At the RPBE//r2SCAN+rVV10 level, the etch step *RuOF2 + *F → RuOF3(g) (the Ru is an adatom, and takes F from the terrace) on Ru(0001) with 8.9×10¹⁴ cm⁻² F adsorbed on the terrace (1.01 nm² surface cell) (remark: not checked against measurements) shows an activation energy of 0.46 eV and a reverse activation barrier relative to the adsorbed products of 0.59 eV.
According to r²SCAN, an ordered alloy with Sn on 1 of 8 Si sites in elemental silicon in Fd-3m (charge-neutral Si7Sn cell with P-43m symmetry, sheared on the (111) plane in the [11-2] direction, remaining stresses relaxed to zero) (remark: on a k-mesh that may miss the band edges) has a theoretical HOMO–LUMO gap under 17.5% shear strain (zero if the impurity introduces free carriers) of 0.00 eV, a theoretical HOMO–LUMO gap under 21% shear strain (zero if the impurity introduces free carriers) of 0.00 eV, a theoretical HOMO–LUMO gap under 24.5% shear strain (zero if the impurity introduces free carriers) of 0.00 eV, a theoretical HOMO–LUMO gap under 28% shear strain (zero if the impurity introduces free carriers) of 0.00 eV, a theoretical HOMO–LUMO gap under 31.5% shear strain (zero if the impurity introduces free carriers) of 0.00 eV and a theoretical HOMO–LUMO gap under 35% shear strain (zero if the impurity introduces free carriers) of 0.00 eV.
At the HSE06 on r2SCAN geometries level, an In atom (bonded to 4 O at 2.02 to 2.18 Å) in amorphous InGaZnO4 cooled from the melt at 3 K/ps (quenched sample no. 2, free of defects) (remark: such values missed their lab check, which had only other elements; a learned potential made the glass) shows a ¹¹⁵In nuclear quadrupole coupling constant (C_Q) of -434 MHz.
According to rev-vdW-DF2, CH3CH2CH3 adsorbed on Si-terminated tetragonal WSi2(112) (remark: this method missed its lab check on binding energies) has a harmonic ΔG_ads at 200 °C, 10 Pa of 0.74 eV, a harmonic ΔG_ads at 300 °C, 10 Pa of 0.95 eV and a harmonic ΔG_ads at 400 °C, 10 Pa of 1.16 eV.
According to transition-state theory on r2SCAN+rVV10, the reaction O-H* + Hf(NMe2)4 → O-Hf(NMe2)3* + HNMe2 (Hf(NMe2)4 = tetrakis(dimethylamido)hafnium) at a full inhibitor layer of methanesulfonic acid (bound by MeSO3H + OH* → CH3SO3* + H2O; 3.4 per nm²), less one molecule per cell, on amorphous SiO2 surface bearing 4.1 OH groups per nm² (1.45 nm² supercell, gas pressure 10 Pa) (remark: not checked against measurements; an unconfirmed saddle; one patch of a glass that a learned potential made; the slab has a lower form; with estimated vibrations) has a log₁₀ of the net reaction rate per surface site (s⁻¹) at 150 °C, side reactions ignored of 2.2, a log₁₀ of the net reaction rate per surface site (s⁻¹) at 250 °C, side reactions ignored of 0.7 and a log₁₀ of the net reaction rate per surface site (s⁻¹) at 350 °C, side reactions ignored of -0.3.
According to HSE06 + transition-state theory with r2SCAN prefactors, O-site vacancy in 1:2 Ga:Zn amorphous oxide (cation atomic ratio) (156-atom supercell, sample 7) (remark: a learned potential made the glass; not checked against measurements; corrected for the glass's own relaxation) has an Ea(D) of the defect (q = +2, 100–400 °C) of 1.48 eV and a log10 of the pre-exponential factor of the diffusion coefficient in cm²/s, q = +2, from 100 to 400 °C of -0.4.
At the HSE06 on r2SCAN geometries level, an In atom (bonded to 5 O; 3.62 Å from the defect) at an O vacancy (charge +2; the missing O was bonded to 4 In; nearest metals In at 2.0 Å, In at 2.3 Å, In at 2.4 Å, In at 2.4 Å and Ga at 3.3 Å) in a-InGaZnO (In:Ga:Zn = 3:1:2) (remark: such values missed their lab check, which had only other elements; a learned potential made the glass; includes a lasting rearrangement of the glass) shows a ¹¹⁵In nuclear quadrupole coupling constant (C_Q) of -91 MHz.
At the a collision-limit estimate on ωB97M(2)//PBE0-D3(BJ) level, the gas-phase reaction SbCl2(NCO) → SbCl2 + NCO (remark: not checked against measurements) shows an upper limit of log10 k∞ (k∞ in s⁻¹) at 200 °C of -18.6, an upper limit of log10 k∞ (k∞ in s⁻¹) at 300 °C of -12.1 and an upper limit of log10 k∞ (k∞ in s⁻¹) at 400 °C of -7.6.